DFT results

TeSe3O8 in Ama2
functional: r²SCAN+D4
remark: doubtful: the cell and its end members may not have kept one structure
formation energy referenced to the P42/mbc phases of SeO2 and TeO2: 3.034 meV per atom

Te5Se3O16 in Pm
functional: rVV10
remark: doubtful: the cell and its end members may not have kept one structure
formation energy referenced to the P42/mbc phases of SeO2 and TeO2: -5.374 meV per atom